DFT results

We ran DFT (PBEsol) on a sheet of WSSe and found that its mean in-plane stiffness (2D Young's modulus) is 137.0 N/m.
When a sheet of SnSe2 is calculated with RPBE, the mean in-plane stiffness (2D Young's modulus) is 54.42 N/m.
When a sheet of GeSb2SeTe3 is calculated with DFT (LDA), the mean in-plane stiffness (2D Young's modulus) is 98.67 N/m.
When a nanosheet of ordered WS0.5Se1.5 is calculated with DFT (PBEsol), the mean in-plane stiffness (2D Young's modulus) is 131.1 N/m.
We ran PET-OMAD-S (machine-learned potential) on a nanosheet of Zr3S5Se and found that its mean in-plane stiffness (2D Young's modulus) is 66.22 N/m.
We ran PET-OMat-S (machine-learned potential) on a nanosheet of NbS2 and found that its mean in-plane stiffness (2D Young's modulus) is 72.97 N/m.
When a nanosheet of GaN is calculated with PET-MAD-S 1.6+D3(BJ) (machine-learned potential), the mean in-plane stiffness (2D Young's modulus) is 117.5 N/m.
We ran DFT (PBE) on a nanosheet of GeTe and found that its mean in-plane stiffness (2D Young's modulus) is 37.61 N/m.
We ran DFT (PBEsol) on a nanosheet of AlN and found that its mean in-plane stiffness (2D Young's modulus) is 111.4 N/m.
We ran MACE-MPA-0 (machine-learned potential) on a nanosheet of InBiPCl and found that its mean in-plane stiffness (2D Young's modulus) is 24.18 N/m.
We ran DFT (PBE) on a sheet of CaZnCl4 and found that its mean in-plane stiffness (2D Young's modulus) is 29.45 N/m.
We ran PBEsol+D3(BJ) on a nanosheet of ordered InTe0.5Se0.5 and found that its mean in-plane stiffness (2D Young's modulus) is 48.68 N/m.
We ran revPBE on a nanosheet of InBr and found that its mean in-plane stiffness (2D Young's modulus) is 10.25 N/m.
We ran PET-OMat-S (machine-learned potential) on a nanosheet of ordered Hf0.5Ti0.5Te2 and found that its mean in-plane stiffness (2D Young's modulus) is 40.45 N/m.
When a sheet of PbSe is calculated with DFT (PBEsol), the mean in-plane stiffness (2D Young's modulus) is 53.25 N/m.
We ran DFT (PBE) on a nanosheet of NbReS4 and found that its mean in-plane stiffness (2D Young's modulus) is 118.5 N/m.
We ran vdW-DF on a nanosheet of MoSeTe and found that its mean in-plane stiffness (2D Young's modulus) is 81.23 N/m.
When a nanosheet of AlTe is calculated with PET-OMat-S (machine-learned potential), the mean in-plane stiffness (2D Young's modulus) is 21.69 N/m.
When a nanosheet of BP is calculated with PET-MAD-S 1.6+D3(BJ) (machine-learned potential), the mean in-plane stiffness (2D Young's modulus) is 143.5 N/m.
When a sheet of InGaS2 is calculated with DFT (LDA), the mean in-plane stiffness (2D Young's modulus) is 68.59 N/m.
We ran PET-OMAD-S (machine-learned potential) on a nanosheet of ZrSeTe and found that its mean in-plane stiffness (2D Young's modulus) is 46.52 N/m.
We ran r2SCAN+rVV10 on a nanosheet of MoSSe and found that its mean in-plane stiffness (2D Young's modulus) is 122.6 N/m.
We ran WC on a nanosheet of MoSe2 and found that its mean in-plane stiffness (2D Young's modulus) is 113.7 N/m.
When a nanosheet of HfSSe is calculated with DFT (PBEsol), the mean in-plane stiffness (2D Young's modulus) is 75.35 N/m.
When a sheet of GaSe is calculated with DFT (PBE), the mean in-plane stiffness (2D Young's modulus) is 66.10 N/m.
When a nanosheet of MoS2 is calculated with PET-OMAD-S (machine-learned potential), the mean in-plane stiffness (2D Young's modulus) is 114.4 N/m.
When a nanosheet of PtSe2 is calculated with DFT (PBE), the mean in-plane stiffness (2D Young's modulus) is 66.76 N/m.
We ran DFT (PBEsol) on a nanosheet of ordered Cd0.5Zn0.5Br2 and found that its mean in-plane stiffness (2D Young's modulus) is 30.41 N/m.
When a nanosheet of SnS2 is calculated with DFT (PBE), the mean in-plane stiffness (2D Young's modulus) is 66.10 N/m.
We ran PET-OMat-S (machine-learned potential) on a sheet of WTe2 and found that its mean in-plane stiffness (2D Young's modulus) is 79.77 N/m.
When a nanosheet of SnSe is calculated with SevenNet-l3i5 (machine-learned potential), the mean in-plane stiffness (2D Young's modulus) is 22.16 N/m.
When a nanosheet of P is calculated with DFT (PBEsol), the mean in-plane stiffness (2D Young's modulus) is 54.26 N/m.